Computed values

rhombohedral Ga2O3(0001)/Mo(111) / r²SCAN+rVV10 (remark: carriers leaked into the film; this method missed its lab check) / electronic permittivity of the film along the normal 3.97
wolframite-structured MgWO4(−111) with an Ag(001) overlayer / r²SCAN+rVV10 with HSE06 band edges / electron barrier 0.50 eV
andalusite-structured Al2SiO5(001) with a Pt(111) overlayer / r²SCAN+rVV10 with HSE06 band edges / electron barrier 4.16 eV
Ag(111)/YOF(0001) / r²SCAN+rVV10 / shortest distance across 2.69 Å / interface dipole 0.59 eV
Ti5Si4(100)/hexagonal La(0001) / r²SCAN+rVV10 / work of separation 2.83 J/m² / shortest distance across 2.88 Å / contact potential 0.54 eV
a-Ti0.6Ga0.4O1.31N0.33/GaN / dielectric-dependent PBE0 (remark: a learned potential made the glass) / calculated insulator gap 4.045 eV
ZrTe5(010)/Mg(10-10) / r²SCAN+rVV10 / work of separation 0.80 J/m² / shortest distance across 2.68 Å / contact potential 0.93 eV
Pb0.5Sr0.5ZrO3/LaLu0.75Sc0.25O3 heterojunction (substrate: LaLu0.75Sc0.25O3(001)) / a dielectric-dependent hybrid+SOC / hole barrier from the first layer into the second 0.406 eV / calculated first layer's gap 4.373 eV / calculated second layer's gap 6.296 eV
2D heterostructure WTeSe/ZrS2 / r²SCAN+rVV10 / binding energy 15.91 meV/Å² / spacing 3.364 Å / interface dipole -0.146 eV
Cr2O3(10-11) grown on LiTa3O8(010) / r²SCAN+rVV10 with HSE06 band edges / valence offset (film less substrate) 0.75 eV / conduction offset (film less substrate) 0.39 eV
tetragonal MoO2(100)/ilmenite-type CaSnO3(0001) / r²SCAN+rVV10 / shortest distance across 2.45 Å / interface dipole 1.78 eV
C in place of Ge or Si at the interface of NiSi0.5Ge0.5(010) on Si0.5Ge0.5(001), 1.62×10¹⁴ per cm² / HSE06 (remark: another sort of site lies lower; an idealized interface; the same calculation in r2SCAN failed its lab check) / energy relative to the main interface site (in place of Si, in the interior of Si0.5Ge0.5) 0.85 eV / energy relative to the main interface site (in place of Si, in the third atomic layer of Si0.5Ge0.5) 0.64 eV / energy relative to the main interface site (as an interstitial, in the interface) -0.20 eV / energy relative to the main interface site (in place of Si, in the first atomic layer of NiSi0.5Ge0.5) 0.00 eV / energy relative to the main interface site (in place of Ge, in the interior of NiSi0.5Ge0.5) 1.98 eV
CuSe2(001)/InVO4(011) / r²SCAN+rVV10 / shortest distance across 1.97 Å / interface dipole -0.59 eV
a-Si0.8Ti0.2O2/Ge / r2SCAN (remark: a learned potential made the glass; this method failed its lab check) / insulator density 2.360 g/cm³ / insulator's optical permittivity 2.444
TiCr2 on CdSe(10-10) / r2SCAN / interface energy 0.31 J/m²
InAlAs2(001) with a Ti overlayer / r2SCAN / interface energy -0.67 J/m²
bilayer Zr2AsTe2 / r²SCAN+rVV10 / normal stiffness 52.3 GPa/nm / shear stiffness 19.3 GPa/nm / gap between the layers' outermost nuclei 3.246 Å
2D heterostructure GeSe/PtSe2 / HSE06 with r²SCAN's spin-orbit shift / calculated lower sheet's gap 1.741 eV / calculated upper sheet's gap 1.819 eV
Pm-3m SrTl(111) on Pm-3m CuAu3(111) / r²SCAN+rVV10 / work of separation 1.98 J/m² / shortest distance across 2.63 Å / contact potential -1.59 eV
I-42m Cu2ZnSiTe4(001) on Pna21 BiInO3(110) / r²SCAN+rVV10 / work of separation 0.45 J/m² / shortest distance across 2.01 Å / interface dipole 1.29 eV
film of V6Si5(010) on CdAs2O6(10-10) / r²SCAN+rVV10 with HSE06 band edges (remark: this method failed a lab check: a barrier's change between two metals on one substrate) / electron barrier 0.63 eV / hole barrier 3.59 eV
N in place of Ge at the interface of NiGe(101) on Ge(111), 1.79×10¹⁴ per cm² / r2SCAN (remark: another sort of site lies lower; an idealized interface; this method failed its lab check) / segregation energy (from the interior of Ge) -2.10 eV / segregation energy (from the interior of NiGe) -1.97 eV / partition energy (inside NiGe less inside Ge) -0.13 eV
a-Hf0.8Nb0.2O2.1/GaN / dielectric-dependent PBE0 (remark: a learned potential made the glass) / calculated insulator gap 5.551 eV
LuSi on SiGe(001) / r²SCAN with HSE06 band edges / electron barrier 0.44 eV / hole barrier 0.60 eV